Computed values

According to PBEsol, Pt2NbS2Te4 [P3m1, no. 156] ((0001)-plane biaxial strain: +2%, cell clamped out of plane) has a density of electronic states g(E) within roughly 0.2 eV on either side of the Fermi level of 0.597 states/eV per atom.

At the LDA level, IrCu [P4/mmm] shows a density of electronic states g(E) within roughly 0.2 eV on either side of the Fermi level of 1.461 states/eV per atom, a mean carrier speed at the Fermi energy of 3.528 10⁵ m/s, a direction-averaged ωp of 7.704 eV, a basal-plane Drude plasma energy ħω_p of 8.207 eV, a c-axis Drude plasma frequency of 6.584 eV and a product of resistivity and electron mean free path, averaged over directions of 4.283 10⁻¹⁶ Ω m².

At the revTPSS level, Mo2Nb3TiC3 [P3m1, no. 156] shows a density of electronic states g(E) within roughly 0.2 eV on either side of the Fermi level of 0.524 states/eV per atom.

At the RPBE level, NiHfGe2 [Pmc21, no. 26] ((001)-plane biaxial strain: +1.5%, cell clamped out of plane) shows a density of electronic states g(E) within roughly 0.2 eV on either side of the Fermi level of 0.572 states/eV per atom.

At the LDA level, Pt2Bi3 [P63/mmc] shows a density of electronic states g(E) within roughly 0.2 eV on either side of the Fermi level of 0.477 states/eV per atom.

At the PBE+D3(BJ) level, WNbS4 [Cm, no. 8] (+2.4% equibiaxial strain in (100)) shows a density of electronic states g(E) within roughly 0.2 eV on either side of the Fermi level of 0.430 states/eV per atom, an E(ε) − E(0) of 16.00 meV per atom and a mean in-plane stress (negative in compression) of 5.922 GPa.

According to r2SCAN, V2Ti3N5 [Immm, no. 71] has a density of electronic states g(E) within roughly 0.2 eV on either side of the Fermi level of 0.633 states/eV per atom.

According to r2SCAN+rVV10, MoPtSe4 [P2/m, no. 10] has a density of electronic states g(E) within roughly 0.2 eV on either side of the Fermi level of 0.561 states/eV per atom.